First-principles data

Calculations on Rb4CoH6 (Im-3m) with DFT-r2SCAN yield a minimum cobalt–hydrogen bond distance d_min of 1.57 Å and a minimum rubidium–hydrogen bond distance d_min of 2.90 Å. With DFT-r2SCAN, we obtain for Mg8 Sc1 Y2 (C2/m) (remark: metallic, and in good metals electrons carry most of the heat) a Pugh's ratio B/G of 2.09, a longitudinal wave velocity of 5.20 km s⁻¹, a shear-wave speed c_s of 2.81 km s⁻¹, an average sound velocity of 3.14 km s⁻¹, a Θ_D of 322 K and a minimum lattice thermal conductivity κ_min of 0.71 W/(m K). Calculations on As1 Be1 P1 Si1 (I2_12_12_1) with r2SCAN shifted to the HSE06 gap yield an index of refraction for a-polarized light (589 nm) of 3.23, a n (E ∥ b, λ = 589 nm) of 3.23 and a RI at 589 nm (along c) of 3.24. Calculations on F13 H4 P1 Sr2 (P4_122) with DFT-r2SCAN yield a formation enthalpy of -2.83 eV/atom. Calculations on NiPdCuAl (I-4m2) with DFT-r2SCAN yield a CIELAB lightness of 80, an a* value of 4, a b* coordinate in CIELAB colour space of 0.00 and a CIELAB chroma of 4. Calculations on VS (P-6m2) with DFT-r2SCAN yield a mean Bader basin volume V_Bader of V of 9.8 Å³ and a mean Bader basin volume V_Bader of S of 16.8 Å³. Calculations on Be1 Cs1 Pa1 Se4 (P2_1/m) with r2SCAN+rVV10 yield an E above hull of 36 meV/atom, a cohesion energy of 4.60 eV/atom, a ρ_calc of 5.91 g/cc and a formation energy per atom including spin-orbit coupling of -1.415 eV/atom. Calculations on C20H24As2Cl2O4S4 (P-1) with r2SCAN+rVV10 yield an E above hull of 181 meV/atom, a cohesion energy of 4.54 eV/atom and a ρ_calc of 1.83 g/cc. With DFT-r2SCAN, we obtain for Rh2Ga9 (Pc) a rigidity modulus of 52.7 GPa, an elastic modulus of 135 GPa, a lateral contraction ratio ν of 0.28, a ρ_calc of 7.72 g/cc, a bulk modulus of 98.6 GPa and an A^U of 0.39. With r2SCAN+rVV10 shifted to the HSE06 gap, we obtain for Ca2 Cl7 Cs1 Rb2 (I4/mmm) a long-wavelength index of refraction of 1.62, an ε_inf of 2.61, an index of refraction n for 589 nm light of 1.63, a long-wavelength refractive-index anisotropy of 0.004, a birefringence Δn at 589 nm of 0.004 and an Abbe value of 47. Calculations on Ga1 Pt1 Sc1 (Pnma) with DFT-r2SCAN yield a minimum platinum–gallium bond distance d_min of 2.53 Å and a minimum scandium–platinum bond distance d_min of 2.79 Å. With DFT-r2SCAN, we obtain for Cu2 Ge1 Ni3 (Cmmm) an unsigned quadrupole coupling constant (QCC) of Ge of 11.5 MHz and a highest nuclear quadrupole resonance frequency of germanium of 1.75 MHz. With DFT-r2SCAN, we obtain for W2FeIr9 (P4/mmm) an average QTAIM charge of W of 1.38 e, an average QTAIM charge of Fe of 0.94 e and an average QTAIM charge of Ir of -0.41 e. Calculations on B4 Ba5 O14 Te1 (P4/mnc) with DFT-r2SCAN yield an average QTAIM charge of Ba of 1.64 e, an average QTAIM charge of B of 2.40 e, an average QTAIM charge of Te of 3.40 e and an average QTAIM charge of O of -1.51 e. With DFT-r2SCAN, we obtain for YIrPdSi2 (I-4m2) a volume of 16.6 Å³ per atom. With r2SCAN+rVV10 shifted to the HSE06 gap, we obtain for As3 Ba8 Br4 P1 (R-3m) a long-wavelength index of refraction of 2.36, an ε_inf of 5.55, an index of refraction n for 589 nm light of 2.72, a long-wavelength refractive-index anisotropy of 0.024, a birefringence Δn at 589 nm of 0.029 and a direct optical absorption onset E_onset at 1 μm⁻¹ of 1.80 eV.